Crystal, Space group, Case, Method, Remark, Surface energy [J/m²]
(10-11)-oriented AlSF surface, #187, -, r²SCAN, may be polar, 0.2
lithium nickel manganese oxide Li2NiMn3O8, #212, (1 0 0)-oriented surface, r²SCAN, -, 1.3
(01-13)-oriented BAsO3 surface, #147, -, r2SCAN+rVV10, perhaps lowered by a distortion, 0.2
Ag2ScS2Cl, P-3m1, (01-11) surface, r²SCAN, perhaps lowered by a distortion, 0.3